Task: estimate the PBEsol+DMFT at 600 K with a fixed double counting result for Co2Ni [Pnma, orthorhombic] (double counting: fixed, kelvin: 600).
Answer: percentage of magnetic-ion-derived states at the poorer edge of the DMFT gap E_g, reported as 0 if E_g is zero or set by a wide band 0.0 %

Q: What does DFT-HSE06 give for Rb2LiSb [Cmcm, orthorhombic]?
A: The computed smallest direct band-gap energy E_g,dir is 1.56 eV.

Task: estimate the DFT-r2SCAN result for filled skutterudite CeRu4Sb12.
Answer: E_form -0.40 eV per atom

Task: estimate the r2SCAN+rVV10 result for Rb3P2Br9 [P-3m1].
Answer: mean atomic volume 30.9 Å³/atom

Task: estimate the r2SCAN+U result for K2AgCrF6 [Fm-3m, cubic].
Answer: theoretical density 3.78 g cm⁻³ and decomposition energy (negative if stable) 7 meV atom⁻¹

Q: What does DFT-r2SCAN give for MnO2 (manganese dioxide) [Pbcn, orthorhombic]?
A: The theoretical density is 5.33 g cm⁻³, the decomposition energy (negative if stable) is 16 meV atom⁻¹ and the E_coh per atom is 4.96 eV per atom.
When MnO2 (pyrolusite, P42/mnm) is measured, the density is 5 g/cm³ (specific gravity). When MnO2 (tetragonal, P42/mnm) is measured, the cohesive energy is 4.4716 eV per atom (0 K).

Task: estimate the DFT-r2SCAN result for GaGeTe (gallium germanium telluride) [R-3m, rhombohedral].
Answer: mean atomic volume 28.7 Å³/atom

Q: What does DFT-PBE give for Mn3Co4Sn [P4/mmm, tetragonal]?
A: The mean atomic volume is 12.5 Å³/atom.

Q: What does DFT-r2SCAN give for PaCl4F [I4/m, tetragonal]?
A: The mean atomic volume is 30.7 Å³/atom.

Q: What does r2SCAN with spin-orbit coupling give for HgAuSCl [Pbcm, orthorhombic]?
A: The r2SCAN spin splitting at the valence band maximum is 0.000 meV, the r2SCAN-calculated Rashba SOC parameter α of the VB edge is 0.00 eV Å, the CB-edge spin splitting Δ_c from r2SCAN is 0.000 meV, the Rashba coupling strength α_R at the bottom of the conduction band in r2SCAN is 0.00 eV Å and the valley splitting at the valence band maximum (r2SCAN) is 0.000 meV.

Task: estimate the DFT-r2SCAN result for Sr4FeSe5 [P4/nmm, tetragonal].
Answer: largest site-resolved magnetic moment 3.25 μ_B and net magnetization 0.00 T

Q: What does DFT-r2SCAN give for Li2VCoAs2 [P-4m2, tetragonal]?
A: The mean atomic volume is 15.7 Å³/atom.

Q: What does DFT-r2SCAN give for K3BAs2 [Immm, orthorhombic]?
A: The mean atomic volume is 31.8 Å³/atom.

Q: What does DFT-PBE give for theta-tantalum nitride [P-6m2, hexagonal]?
A: The E_form is -1.13 eV per atom.
As measured, TaN (hexagonal) has a formation enthalpy of -251 kJ/mol (298 K).

Q: What does DFT-r2SCAN give for Fe7Be2 [R-3, rhombohedral]?
A: The magnetic moment per atom is 1.85 μ_B/atom.

Task: estimate the r2SCAN+U result for Fe2CrO3F3 [P-1, triclinic].
Answer: theoretical density 4.37 g cm⁻³